| formula | symmetry | case | method | remark | result | lab value |
|---|---|---|---|---|---|---|
| Zr6NiTe2 | P-62m, no. 189 | - | RPBE | - | N(E) within ~0.2 eV of EF 0.634 states/eV per atom | - |
| Ru3Ge | Pm-3m | - | GGA-PBEsol | - | N(E) within ~0.2 eV of EF 1.736 states/eV per atom; mean Fermi speed 2.495 10⁵ m/s; spin polarization near the Fermi level -5.04 % | - |
| CuHgO2 | P3m1, no. 156 | - | GGA-PBEsol | - | N(E) within ~0.2 eV of EF 0.757 states/eV per atom; mean Fermi speed 1.988 10⁵ m/s | - |
| Pb2NbWO6 | P4/mmm, no. 123 | at 8 GPa | GGA-PBE | - | N(E) within ~0.2 eV of EF 0.351 states/eV per atom | - |
| SrTi2ZrO6 | P4/mmm, no. 123 | at 12 GPa | GGA-PBEsol | - | N(E) within ~0.2 eV of EF 0.444 states/eV per atom | - |
| Co6ZnGeC2 | P4/mmm | -1.6% biaxial strain in the (001) plane | LDA | - | N(E) within ~0.2 eV of EF 0.562 states/eV per atom; strain energy 8.911 meV per atom; average in-plane normal stress (+ tensile, − compressive) -9.197 GPa | - |
| SbVAs2Cl2 | P3m1, no. 156 | on the lattice of SbNbAs2Cl2 | PBE+D3(BJ) | - | N(E) within ~0.2 eV of EF 0.578 states/eV per atom; spin polarization near the Fermi level 4.69 %; highest spin magnetic moment among all atomic sites 0.598 μB | - |
| PtPd2NiSi4 | Pm, no. 6 | - | GGA-PBE | - | N(E) within ~0.2 eV of EF 0.278 states/eV per atom | - |
| YNiGa3 | Cmmm, no. 65 | - | GGA-PBE | doubtful | N(E) within ~0.2 eV of EF 0.535 states/eV per atom | - |
| hcp Sn | - | at 1.5 GPa | r²SCAN | - | N(E) within ~0.2 eV of EF 0.477 states/eV per atom | - |
| awaruite (FeNi3) | - | +1.5% uniaxial strain along [111] | GGA-PBEsol | - | N(E) within ~0.2 eV of EF 0.712 states/eV per atom; mean Fermi speed 3.327 10⁵ m/s; spin polarization near the Fermi level -58.88 %; highest spin magnetic moment among all atomic sites 2.872 μB; strain energy 2.533 meV per atom; σ_uniaxial (tensile > 0) 5.350 GPa | unstrained FeNi3 (Cu3Au type (L1_2), Pm-3m): ordered moment 2.97 μB (for Fe, 298 K, neutron diffraction and magnetization) |
| CoPt2RuSi4 | Pm, no. 6 | at 4.5 GPa | r²SCAN | - | N(E) within ~0.2 eV of EF 0.181 states/eV per atom; spin polarization near the Fermi level 22.98 %; highest spin magnetic moment among all atomic sites 0.245 μB | - |
| MoSiC2 | P-4m2, no. 115 | +3% biaxial strain in the (001) plane | AM05 | - | N(E) within ~0.2 eV of EF 0.644 states/eV per atom; mean Fermi speed 4.018 10⁵ m/s; average in-plane normal stress (+ tensile, − compressive) 7.905 GPa | - |
| Fe3Al | Fm-3m, no. 225 | at 10 GPa | WC | doubtful: the average over energy may be far from the value at the Fermi level itself, and can even change the other way | N(E) within ~0.2 eV of EF 0.976 states/eV per atom; spin polarization near the Fermi level -7.20 % | - |
| Na6CS | P-6m2, no. 187 | on the lattice of Na6CSe | GGA-PBE | - | N(E) within ~0.2 eV of EF 0.243 states/eV per atom | - |
| RuAs | P63/mmc, no. 194 | - | r²SCAN | - | N(E) within ~0.2 eV of EF 0.664 states/eV per atom; mean Fermi speed 4.791 10⁵ m/s; energy per atom referenced to the Pnma structure 134.3 meV per atom | - |
| HfZrTiN3 | I4mm, no. 107 | - | GGA-PBEsol | - | N(E) within ~0.2 eV of EF 0.344 states/eV per atom; unscreened plasma energy averaged over polarisation directions 6.986 eV; intraband plasma energy for polarisation parallel to the basal plane 7.970 eV; free-carrier plasma energy in the c direction 4.402 eV; direction-averaged ρλ 8.046 10⁻¹⁶ Ω m²; resistivity–mean free path product in the basal plane 6.413 10⁻¹⁶ Ω m² | - |
| Hf2Ag | I4/mmm, no. 139 | at 1.5 GPa | LDA | - | N(E) within ~0.2 eV of EF 0.425 states/eV per atom; mean Fermi speed 4.791 10⁵ m/s | - |
| TiHfCN | P4/mmm | - | r²SCAN | - | N(E) within ~0.2 eV of EF 0.276 states/eV per atom; mean Fermi speed 7.105 10⁵ m/s | - |
| MgSnAs2 | R3m, no. 160 | - | LDA | doubtful | N(E) within ~0.2 eV of EF 0.072 states/eV per atom | - |
| VBiAl2O6 | R3 | - | GGA-PBE | - | N(E) within ~0.2 eV of EF 0.542 states/eV per atom; spin polarization near the Fermi level 100 %; highest spin magnetic moment among all atomic sites 1.812 μB | - |
| Cs2LiInI6 | P4/mmm, no. 123 | at 2 GPa | GGA-PBEsol | - | N(E) within ~0.2 eV of EF 0.182 states/eV per atom | - |
| TiSeTe | P-3m1, no. 164 | - | GGA-PBE | - | N(E) within ~0.2 eV of EF 0.438 states/eV per atom | - |
| MoSi2-type TaNi2 | - | - | r²SCAN | - | N(E) within ~0.2 eV of EF 0.400 states/eV per atom; mean Fermi speed 4.447 10⁵ m/s | - |
| NbTe2 | - | 2D form | revPBE | - | N(E) within ~0.2 eV of EF 1.034 states/eV per atom | - |
| Ti3Hf2C2N3 | I4/mmm, no. 139 | +1.6% biaxial strain in the (001) plane | LDA | - | N(E) within ~0.2 eV of EF 0.352 states/eV per atom; strain energy 10.41 meV per atom; average in-plane normal stress (+ tensile, − compressive) 9.686 GPa | - |
| NaCl-type BAs | - | - | r²SCAN | - | N(E) within ~0.2 eV of EF 0.369 states/eV per atom; mean Fermi speed 12.90 10⁵ m/s; energy difference ΔE with respect to the zincblende phase 1032 meV per atom | - |
| RuCoSi4 | R-3m, no. 166 | - | WC | - | N(E) within ~0.2 eV of EF 0.328 states/eV per atom | - |
| inverse perovskite Sc3InC | - | - | MS2 | doubtful | N(E) within ~0.2 eV of EF 0.106 states/eV per atom | - |
| ZrRu3C | Pm-3m, no. 221 | +1.5% shear strain between [001] and [110] | optB88-vdW | - | N(E) within ~0.2 eV of EF 0.327 states/eV per atom; strain energy 1.281 meV per atom; shear stress 1.984 GPa | - |
| Ni2Ge | P63/mmc, no. 194 | at 9 GPa | PBE+SOC | - | N(E) within ~0.2 eV of EF 0.568 states/eV per atom | - |
| β′-CuZn | - | -3.6% biaxial strain in the (110) plane | GGA-PBEsol | - | N(E) within ~0.2 eV of EF 0.237 states/eV per atom; mean Fermi speed 13.24 10⁵ m/s; strain energy 29.47 meV per atom; average in-plane normal stress (+ tensile, − compressive) -11.88 GPa | - |